Q: What does HISS give for the (110) surface of Hg2SSe in I-42d (10.6 Å film)?
A: The IP is 6.20 eV.

Q: What does HSE06 give for a (110) slab of RhPt2Ni2Al5 in P4/mmm, No. 123 (6.2 Å slab) (remark: doubtful: the k-mesh, or the interpolation on it, may be too coarse)?
A: The electron work function is 4.91 eV.

Q: What does r2SCAN+SOC give for a (110) slab of MgWRh2 in P4/mmm, No. 123 (8.1 Å slab)?
A: The surface energy σ is 2.14 J m⁻².

Task: estimate the PBEsol result for a (100) slab of Hf4Se in I-42d, No. 122 (16.5 Å slab).
Answer: surface energy σ 1.71 J m⁻²

Task: estimate the PBEsol result for FrYO2 in P63/mmc.
Answer: Debye temperature from elastic constants 293.9 K

Task: estimate the rev-vdW-DF2 result for ZrSnSe3Te in Cc, No. 9.
Answer: avg. distance from Zr to its 6 NNs 2.750 Å and avg. distance from Sn to its 6 NNs 2.840 Å

Task: estimate the r2SCAN result for the point defect Se_{O} (next to 2 Ca and 3 Ti) in CaTi2O4 in Cmcm, No. 63 (1 of 24 replaced).
Answer: unit-cell parameter a 3.107 Å, unit-cell parameter b 9.795 Å, unit-cell parameter c 10.22 Å, average distance from the dopant site to its 5 nearest neighbors 2.483 Å and ΔV_atom/V_atom 4.017 %

Q: What does r2SCAN give for the point defect In_{Pd} in SrRhPdP2 in I-4m2, No. 119 (1 of 5 replaced)?
A: The N(E) within ~0.4 eV of EF is 0.502 states/eV per atom.